Simulation summary

Formula, Symmetry, Theory, Result
CsNaTh5Sb6, R3m, HSE06, calculated energy band gap 0.00 eV
L12 YAl3, -, LDA, V/N 18.3 Å³/atom
LiSr2MgZnGaN4, P21, HSEsol, V/N 13.1 Å³/atom
KSbO3-type La3Ir3O11, -, r2SCAN, formation enthalpy -2.21 eV atom⁻¹